Simulation summary

- reactant complex (RC) of the protolysis PtH2F4(g) + H2(g) → PtH3F3(g) + HF(g), S = 0: r²SCAN-D4//ωB97X-D3(BJ) (remark: not checked against measurements; strong spin-orbit coupling is left out) enthalpy at 298 K relative to the separated reactants -43.9 kJ/mol
- the product complex of the gas-phase silylation Co(CH2CHCH2)(CO)3 + Si2Cl6 → Co(SiCl3)(CO)3 + SiCl3CH2CHCH2, singlet: ωB97M-V//ωB97X-D3(BJ) (remark: not checked against measurements) enthalpy at 298 K relative to the separated reactants -112.8 kJ/mol
- entrance complex for the MoOCl2 + SiCl4 abstraction channel of the gas-phase MoOCl3 + SiCl3 reaction, S = 1: r²SCAN-D4//ωB97X-D3(BJ) (remark: not checked against measurements) enthalpy at 298 K relative to the separated reactants -46.9 kJ/mol
- reactant complex of the gas-phase protolysis Ir(hfac)(CO)2 + N2H4 → Ir(NH2NH)(CO)2 + Hhfac, singlet; Hhfac: hexafluoroacetylacetone (enol), hfac: hexafluoroacetylacetonate: r²SCAN-D4//ωB97X-D3(BJ) (remark: not checked against measurements) enthalpy at 298 K relative to the separated reactants -29.4 kJ/mol
- the reactant complex of the gas-phase protolysis Sn(CH3)2(OH)2 + H2O → Sn(CH3)(OH)3 + CH4, singlet: ωB97M-V//ωB97X-D3(BJ) (remark: not checked against measurements) enthalpy at 298 K relative to the separated reactants -33.3 kJ/mol
- reactant-side complex (gas-phase ligand exchange, VOCl3 + AlI3 → VOCl2I + AlClI2), S = 0: PBE0-D3(BJ)//ωB97X-D3(BJ) (remark: not checked against measurements) enthalpy at 298 K relative to the separated reactants -62.0 kJ/mol
- reactant complex of the gas-phase reaction Mo(MeCp)(CO)(NO) + Si(CH3)(OSiH3)3 → Mo(Si(OSiH3)3)(MeCp)(CH3)(CO)(NO), singlet; second reactant: a molecular model of a methyl; surface modeled: a low-k organosilicate: PW6B95-D3(BJ)//ωB97X-D3(BJ) (remark: not checked against measurements) enthalpy at 298 K relative to the separated reactants -171.4 kJ/mol
- product complex of the gas-phase protolysis TaCp(CO)4 + CH3OH → Ta(CH3O)(CO)4 + CpH, S = 0: r²SCAN-D4//ωB97X-D3(BJ) (remark: not checked against measurements) enthalpy at 298 K relative to the separated reactants 65.6 kJ/mol
- the reactant complex of the gas-phase ligand exchange Rh(hfac)(CO)2 + AlH(CH3)2 → RhH(CO)2 + Al(hfac)(CH3)2, singlet; hfac: hexafluoroacetylacetonate: PBE0-D3(BJ)//ωB97X-D3(BJ) (remark: not checked against measurements) enthalpy at 298 K relative to the separated reactants -83.3 kJ/mol
- entrance-channel complex for gas-phase formation of Ga(SiHClF)F2 from GaF3 and SiHCl by insertion, S = 0: r²SCAN-D4//ωB97X-D3(BJ) (remark: not checked against measurements) enthalpy at 298 K relative to the separated reactants -150.9 kJ/mol
- reaction intermediate of ReCl5 + BH3 → ReHCl4 + BH2Cl (ligand exchange, gas phase), S = 1, with both the original and the newly formed bonds: PW6B95-D3(BJ)//ωB97X-D3(BJ) (remark: not checked against measurements; strong spin-orbit coupling is left out) enthalpy at 298 K relative to the separated reactants -86.7 kJ/mol
- reactant complex (RC) of the protolysis Ti(OH)2F2(g) + H2O(g) → Ti(OH)3F(g) + HF(g), S = 0: PW6B95-D3(BJ)//ωB97X-D3(BJ) (remark: not checked against measurements) enthalpy at 298 K relative to the separated reactants -37.3 kJ/mol
- reaction intermediate of Ta(CH3O)5 + AlCl3 → Ta(CH3O)4Cl + Al(CH3O)Cl2 (ligand exchange, gas phase), spin multiplicity 1, containing both the breaking and the forming bonds: PBE0-D3(BJ)//ωB97X-D3(BJ) (remark: not checked against measurements) enthalpy at 298 K relative to the separated reactants -206.5 kJ/mol
- IrCl3·(CH3)2NNH2 adduct preceding gas-phase protolysis to Ir(CH3N(CH3)NH)Cl2 and HCl, S = 1: r²SCAN-D4//ωB97X-D3(BJ) (remark: not checked against measurements; strong spin-orbit coupling is left out) enthalpy at 298 K relative to the separated reactants -175.4 kJ/mol
- pre-reaction complex for the gas-phase abstraction reaction CoH(PF3)4 + Cl → Co(PF3)4 + HCl, spin doublet: r²SCAN-D4//ωB97X-D3(BJ) (remark: not checked against measurements) enthalpy at 298 K relative to the separated reactants -149.0 kJ/mol
- entrance-channel complex for gas-phase formation of CH3N(CH3)SiH2SiH2Cl from SiH3N(CH3)2 and SiHCl by insertion, S = 0: PBE0-D3(BJ)//ωB97X-D3(BJ) (remark: not checked against measurements) enthalpy at 298 K relative to the separated reactants -115.8 kJ/mol
- intermediate of the gas-phase ligand exchange Mo(CH2CHCH2)Cp(CO)2 + TiCl4 → MoCpCl(CO)2 + Ti(CH2CHCH2)Cl3, spin multiplicity 1, containing both the breaking and the forming bonds: ωB97M-V//ωB97X-D3(BJ) (remark: not checked against measurements) enthalpy at 298 K relative to the separated reactants 62.5 kJ/mol
- Ti(CH3)Cl3·HN(CH3)2 adduct preceding gas-phase protolysis to Ti(N(CH3)2)Cl3 and CH4, S = 0: ωB97M-V//ωB97X-D3(BJ) (remark: not checked against measurements) enthalpy at 298 K relative to the separated reactants -72.5 kJ/mol
- reactant complex of the gas-phase abstraction Ti(CH3CH(CH3)O)4 + CH3 → Ti(CH3CH(CH2)O)(CH3CH(CH3)O)3 + CH4, spin doublet: PW6B95-D3(BJ)//ωB97X-D3(BJ) (remark: not checked against measurements) enthalpy at 298 K relative to the separated reactants -8.1 kJ/mol
- TiH3F···SiH3F product complex formed by gas-phase ligand exchange between TiH2F2 and SiH4, S = 0: PW6B95-D3(BJ)//ωB97X-D3(BJ) (remark: not checked against measurements) enthalpy at 298 K relative to the separated reactants 51.3 kJ/mol
- the reactant complex of the gas-phase abstraction Rh(EtCp)(chd) + CH3 → Rh(cyclo[CH2CHCHCHCHCH])(EtCp) + CH4, doublet; chd: 1,3-cyclohexadiene: PBE0-D3(BJ)//ωB97X-D3(BJ) (remark: not checked against measurements) enthalpy at 298 K relative to the separated reactants -2.7 kJ/mol
- the reactant complex of the gas-phase abstraction Sc(acac)3 + OH → Sc(CH3C(O)CHC(CH2)O)(acac)2 + H2O, doublet; acac: acetylacetonate: PW6B95-D3(BJ)//ωB97X-D3(BJ) (remark: not checked against measurements) enthalpy at 298 K relative to the separated reactants -43.8 kJ/mol
- pre-reaction complex for the gas-phase abstraction reaction Al(C2H5)3 + F → Al(CH3CH)(C2H5)2 + HF, spin doublet: PBE0-D3(BJ)//ωB97X-D3(BJ) (remark: not checked against measurements) enthalpy at 298 K relative to the separated reactants -386.7 kJ/mol
- the reactant complex of the gas-phase oxidative addition Ir(EtCp) + Cl2 → Ir(EtCp)Cl2, triplet: ωB97M-V//ωB97X-D3(BJ) (remark: not checked against measurements; strong spin-orbit coupling is left out) enthalpy at 298 K relative to the separated reactants -12.4 kJ/mol